Computed values

| Formula | System | Functional | Remark | Result |
|---|---|---|---|---|
| amorphous SiO2 with 4.1 OH groups/nm² | N atom (in a molecule with no bond to the surface; bonded to H and 2 C) of intact adsorbed pyrrole, coverage 0.69 per nm² | PBEsol ΔSCF on r2SCAN+rVV10 geometries | not checked against measurements; one small patch, and a learned potential made the glass; the surface is metastable, as it has a lower form | core-level N 1s binding-energy shift (relative to N bonded to H and 2 C in gaseous pyrrole) -0.15 eV |
| beta-Si3N4 | B–H complex (B_Si–H_i), charge 0, atom: N with 3 Si at 1.75 Å, 2.0 Å from the defect | HSE06 ΔSCF on r2SCAN geometries | such values missed their lab check | N 1s XPS chemical shift vs. the equivalent site in the defect-free crystal 0.19 eV; N 1s BE shift referenced to the mean over N sites in the pristine host -0.11 eV |